Computed values

## α-aluminium oxide, Zn at the Al position adjacent to Hf at the Al position, charge +1, spin 1/2, about C1 symmetry, nucleus: O with 2 Al at 1.86 to 1.88 Å, 1 Hf at 2.09 Å and 1 Zn at 2.12 Å, 3.99 Å from the atom with the most spin
r²SCAN on HSE06 geometries results
remark: HSE06, which gave the structure, may spread the hole too far
eQV_zz/h at the ¹⁷O nucleus: 2.86 MHz
spin density integrated over the atom's Voronoi cell: 0.117 electrons

## HfSiO4 (space group I41/amd), F on O's site next to P on Si's site, charge -1, spin 1/2, about C1 symmetry, nucleus: O with 1 Si at 1.66 Å and 2 Hf at 2.07 to 2.28 Å, 2.87 Å from the atom with the most spin
r²SCAN on HSE06 geometries results
remark: this charge is never the stable one
eQV_zz/h at the ¹⁷O nucleus: 3.00 MHz
spin density integrated over the atom's Voronoi cell: 0.015 electrons